## ScTa5Nb10C8 (Pm), close pair
r²SCAN results
density of states within about 0.4 eV of the Fermi level: 0.425 states/eV per atom

## hexagonal NaFeH3 (P6_3/mmc, hexagonal), Cr atom occupying a Fe lattice site, substituted fraction x = 1/6
PBEsol results
density of states within about 0.4 eV of the Fermi level: 0.326 states/eV per atom
spin polarisation near the Fermi level: -54.27 %
net spin moment of the cell: 10.06 μB
largest spin moment on one atom: 2.216 μB

## trigonal BaSrTiMnSe6 (P3m1, trigonal)
PBEsol results
density of states within about 0.4 eV of the Fermi level: 0.418 states/eV per atom
spin polarisation near the Fermi level: 4.99 %
largest spin moment on one atom: 2.675 μB
magnetocrystalline anisotropy (positive for an easy axis): 0.034 meV/atom
magnetocrystalline anisotropy per volume (positive for an easy axis): 0.226 MJ/m³
orbital moment of the most magnetic element: 0.041 μB

## monoclinic Ti4Sb4Te3Se (C2, monoclinic)
PBEsol results
density of states within about 0.4 eV of the Fermi level: 0.304 states/eV per atom
energy of mixing from TiSbTe and TiSbSe in the Immm structure: 11.49 meV/atom

## La3NiIn5 (P31m)
r²SCAN+SOC results
density of states within about 0.4 eV of the Fermi level: 0.500 states/eV per atom

## Au3Ag7Zn (P3)
r²SCAN results
remark: doubtful
density of states within about 0.4 eV of the Fermi level: 0.239 states/eV per atom

## hexagonal CaMg6Y (P-6m2, hexagonal), neutral Y-on-Mg antisite (site 1 of 2), 48-atom supercell
HSE06 results
density of states within about 0.4 eV of the Fermi level: 0.573 states/eV per atom

## Ti2TaNbC4 (R-3m)
LDA results
density of states within about 0.4 eV of the Fermi level: 0.308 states/eV per atom

## MgLa2Si2 (P4/mbm)
HSE06 results
density of states within about 0.4 eV of the Fermi level: 0.292 states/eV per atom

## trigonal HfTi9Ge6 (P312, trigonal), neutral Ti vacancy (site 4 of 4), 32-atom supercell
optPBE-vdW results
density of states within about 0.4 eV of the Fermi level: 0.801 states/eV per atom

## orthorhombic V15Co (Cmmm, orthorhombic), neutral vanadium vacancy (site 4 of 7), 32-atom supercell
r²SCAN results
density of states within about 0.4 eV of the Fermi level: 1.355 states/eV per atom

## rhombohedral In3Se4 (R-3m, rhombohedral), Ag atom occupying an In lattice site (3-fold site), substituted fraction x = 1/12
r²SCAN+rVV10 results
density of states within about 0.4 eV of the Fermi level: 0.160 states/eV per atom

## tetragonal Sr3LaPd4 (P4/mmm, tetragonal)
PBEsol results
density of states within about 0.4 eV of the Fermi level: 0.379 states/eV per atom

## hexagonal TiCoSn (P6_3/mmc, hexagonal), neutral Co vacancy, 36-atom supercell
LDA results
density of states within about 0.4 eV of the Fermi level: 0.933 states/eV per atom

## Zr3Nb3C2N4 (P4mm), Ta substituting for Nb (site 1 of 3), 1 in 12
PBEsol results
density of states within about 0.4 eV of the Fermi level: 0.348 states/eV per atom

## δ-AuSn (P6_3/mmc, hexagonal)
HISS results
density of states within about 0.4 eV of the Fermi level: 0.287 states/eV per atom